DFT results

Co2 F1 O3 in Cmce | r²SCAN+U | calculated smallest direct band-gap energy E<sub>g</sub>,dir 0.37 eV
C<sub>6</sub>H<sub>11</sub>Cd<sub>2</sub>Cl<sub>5</sub>N<sub>2</sub>O<sub>3</sub> in P-1 | HSE06 | calculated smallest direct band-gap energy E<sub>g</sub>,dir 5.57 eV | bandgap calculated with spin–orbit coupling (SOC) 5.56 eV
Ba1 S3 Sn2 in C2/c | HSE06 | calculated smallest direct band-gap energy E<sub>g</sub>,dir 1.56 eV | bandgap calculated with spin–orbit coupling (SOC) 1.46 eV | calculated minimum direct band gap with spin-orbit coupling 1.54 eV
K10 Si12 Sr1 in I-43m | HSE06 | calculated smallest direct band-gap energy E<sub>g</sub>,dir 1.72 eV | bandgap calculated with spin–orbit coupling (SOC) 1.66 eV
C<sub>3</sub>H<sub>7</sub>Br<sub>2</sub>NO<sub>2</sub>Pb in P2<sub>1</sub>/c | HSE06 | calculated smallest direct band-gap energy E<sub>g</sub>,dir 3.22 eV | bandgap calculated with spin–orbit coupling (SOC) 2.65 eV | calculated minimum direct band gap with spin-orbit coupling 2.65 eV
C<sub>3</sub>H<sub>7</sub>NO<sub>7</sub>Zn in P2<sub>1</sub>2<sub>1</sub>2<sub>1</sub> | HSE06 | calculated smallest direct band-gap energy E<sub>g</sub>,dir 6.37 eV | bandgap calculated with spin–orbit coupling (SOC) 6.31 eV
As2 Au3 Cs1 K2 in R-3m | HSE06 | calculated smallest direct band-gap energy E<sub>g</sub>,dir 1.47 eV | bandgap calculated with spin–orbit coupling (SOC) 1.20 eV | calculated minimum direct band gap with spin-orbit coupling 1.20 eV
C<sub>6</sub>H<sub>6</sub>CdN<sub>10</sub>O<sub>2</sub>S in P-1 | HSE06 | calculated smallest direct band-gap energy E<sub>g</sub>,dir 4.22 eV | bandgap calculated with spin–orbit coupling (SOC) 4.21 eV
Ag1 Mo1 O6 Sb1 in P-31c | HSE06 | calculated smallest direct band-gap energy E<sub>g</sub>,dir 1.64 eV | bandgap calculated with spin–orbit coupling (SOC) 1.32 eV | calculated minimum direct band gap with spin-orbit coupling 1.59 eV
Co1 Cs5 O5 Rb1 Zn1 in Cm | r²SCAN+U+rVV10 | calculated smallest direct band-gap energy E<sub>g</sub>,dir 1.85 eV
Li3Ba2NbN4 in C2/c | HSE06 | calculated smallest direct band-gap energy E<sub>g</sub>,dir 3.55 eV | bandgap calculated with spin–orbit coupling (SOC) 3.42 eV
C<sub>8</sub>H<sub>14</sub>CuO<sub>12</sub> in P2<sub>1</sub> | HSE06 | calculated smallest direct band-gap energy E<sub>g</sub>,dir 4.61 eV
Fe2 Mo3 O12 in P-1 | HSE06 | calculated smallest direct band-gap energy E<sub>g</sub>,dir 3.65 eV
C5H9ErN2O8 in #20 | HSE06 (remark: 4f levels left out) | calculated smallest direct band-gap energy E<sub>g</sub>,dir 6.41 eV
Cl6 Fr1 Tl5 in C2/m | HSE06 | calculated smallest direct band-gap energy E<sub>g</sub>,dir 3.74 eV | bandgap calculated with spin–orbit coupling (SOC) 3.43 eV | calculated minimum direct band gap with spin-orbit coupling 3.50 eV
Rb5NpO6 in C2/m | r2SCAN | calculated smallest direct band-gap energy E<sub>g</sub>,dir 1.57 eV | bandgap calculated with spin–orbit coupling (SOC) 1.26 eV